First-principles data

GGA-PBE gives Sn4NiK3 (space group Pmmn) a magnetic moment of 0.00 μ_B/atom.
GGA-PBEsol gives Ti2Na2Sb2O (space group I4/mmm) (+2.4% (001) biaxial strain) a magnetic moment of 0.07 μ_B/atom.
GGA-PBEsol predicts that Er2Si2O7 (space group C2/m) has a magnetic moment of 0.55 μ_B/atom.
MS2 predicts that MnNaH3 (space group Pm-3m) (remark: not the ground state) has a magnetic moment of 0.00 μ_B/atom.